Calculated properties

| compound | space group | system | theory | remark | result |
|---|---|---|---|---|---|
| tetragonal Ba2CuWO6 | I4/mmm | - | r2SCAN meta-GGA | - | crystallographic density Dx 7.593 g/cm³; mean nearest-neighbour (NN) spacing 2.108 Å; lattice constant a 5.556 Å; unit cell dimension c 8.756 Å; avg. NN distance at the Ba site (7 neighbors) 2.855 Å |
| tetragonal Al4SnSb2Se | I-42m | - | r2SCAN meta-GGA | - | crystallographic density Dx 4.041 g/cm³; mean nearest-neighbour (NN) spacing 2.608 Å; lattice constant a 6.082 Å; unit cell dimension c 12.20 Å; avg. NN distance at the Al site (4 neighbors) 2.637 Å |
| orthorhombic NiCoSn8 | C222 | - | r2SCAN meta-GGA | - | crystallographic density Dx 7.792 g/cm³; mean nearest-neighbour (NN) spacing 2.683 Å; lattice constant a 6.255 Å; b 11.86 Å; unit cell dimension c 6.135 Å; avg. NN distance at the Co site (8 neighbors) 2.682 Å |
| orthorhombic ordered Mg0.5Cd0.5CuO2 | Cmmm | - | r2SCAN meta-GGA | - | crystallographic density Dx 6.650 g/cm³; mean nearest-neighbour (NN) spacing 2.115 Å; lattice constant a 6.198 Å; b 8.646 Å; unit cell dimension c 3.055 Å; avg. NN distance at the Cu site (6 neighbors) 2.174 Å |
| trigonal SbGa5N5As | P3m1 | - | r2SCAN+rVV10 | - | crystallographic density Dx 6.288 g/cm³; mean nearest-neighbour (NN) spacing 2.006 Å; lattice constant a 3.174 Å; unit cell dimension c 18.62 Å; mean distance between the Sb site and its first-shell neighbors 2.189 Å |
| cubic CrPt12 | Im-3 | - | DFT (PBEsol) | not the ground state | crystallographic density Dx 20.16 g/cm³; mean nearest-neighbour (NN) spacing 2.621 Å; lattice constant a 7.332 Å; avg. NN distance at the Pt site (11 neighbors) 2.738 Å |
| orthorhombic TiTa2NiAl8 | Fmmm | Fmmm order with 100% unlike pairs | r2SCAN meta-GGA | - | crystallographic density Dx 6.213 g/cm³; mean nearest-neighbour (NN) spacing 2.694 Å; lattice constant a 7.839 Å; b 7.849 Å; unit cell dimension c 23.78 Å |
| orthorhombic BaLuAuS2Te | Cmcm | - | r2SCAN meta-GGA | - | crystallographic density Dx 7.007 g/cm³; mean nearest-neighbour (NN) spacing 2.707 Å; lattice constant a 4.108 Å; b 14.78 Å; unit cell dimension c 10.95 Å; avg. NN distance at the Au site (4 neighbors) 2.623 Å |
| monoclinic HfZr2TaTe8 | C2/m | - | r2SCAN+rVV10 | - | crystallographic density Dx 7.234 g/cm³; mean nearest-neighbour (NN) spacing 2.863 Å; lattice constant a 27.96 Å; b 3.906 Å; unit cell dimension c 6.769 Å; β angle of the conventional unit cell 104.0 deg |
| triclinic Pb4H6Cl10Si4 | P-1 | at 4.5 GPa | HSE06+D3 | - | crystallographic density Dx 4.497 g/cm³; mean nearest-neighbour (NN) spacing 1.917 Å; shortest center-to-vertex distance in the Pb coordination polyhedron 1.738 Å; largest Pb–ligand distance in the first coordination shell 1.752 Å; change in cell volume -28.02 % |
| tetragonal Ce2CuRuSi2 | P-4m2 | - | DFT (PBEsol) | - | crystallographic density Dx 7.510 g/cm³; mean nearest-neighbour (NN) spacing 2.630 Å; lattice constant a 4.055 Å; unit cell dimension c 6.736 Å; avg. NN distance at the Cu site (4 neighbors) 2.436 Å |
| orthorhombic PbCdSn2TeSe3 | Pmm2 | - | r2SCAN meta-GGA | - | crystallographic density Dx 6.819 g/cm³; mean nearest-neighbour (NN) spacing 2.971 Å |